formula; system; theory; remark; ¹⁷O quadrupolar coupling constant C_Q [MHz]
low-density non-crystalline InGaZnO4 (mass density 5.24 g/cm³); O atom (bonded to 2 In and 2 Zn at 2.00 to 2.35 Å), quenched structure 7, no defects; LAK on r²SCAN geometries; "such values missed their lab check; a learned potential made the glass; the sign means little, as η is near 1"; -1.73